Compound; Symmetry; Method; ΘD (elastic) [K]
BaPtAs2; P2/m; HSE; 225.7
ordered Sn0.1Ge0.9; I-4m2; GGA-PBEsol; 317.9
WRu3; Pmm2; MACE-MPA-0 (machine-learned potential); 443.5
LiAgO; Cmmm; MACE-MPA-0 (machine-learned potential); 364.2
Sc2InAlN4; P2/m; r²SCAN; 737.3
Mg2LaSc3Zr2O2; Fmmm; MACE-MPA-0 (machine-learned potential); 411.6
InGa3SbAs3; Amm2; SevenNet-0 (machine-learned potential); 218.7
NbAu; P4/mmm; BEEF-vdW; 280.3
WRuCo2; P4/mmm; HSE12s; 539.2
PdNiCuSn; I-4m2; GGA-PBEsol; 302.7
NbRuO4; Cmmm; GGA-PBEsol; 526.2
TaVN2; Pmma; GGA-PBEsol; 691.8
Mg4Zn2S3Se3; P3m1; r²SCAN; 297.5
CsK2Au3Bi2; R-3m; GGA-PBEsol; 123.0
Li2CrOF5; Cm; GGA-PBEsol; 355.3
BaMg3Te4; Pm-3m; GGA-PBEsol; 223.9
Ta6MoRh; Cmmm; GGA-PBEsol; 293.9
Ni3PtAu4; R-3m; EAM (force field); 218.7
TiAg2Sb; P4/mmm; GGA-PBEsol; 284.9
In4AlP4Sb; Imm2; PET-OMAD-S (machine-learned potential); 271.0
RbTaSI4; C2; rVV10; 141.2
Zr2CuAl; I4/mmm; GGA-PBEsol; 318.2
GeSi5C6; Pmm2; PET-OMAD-S (machine-learned potential); 998.0
MgCd2ZnTe4; P-42m; GGA-PBEsol; 177.3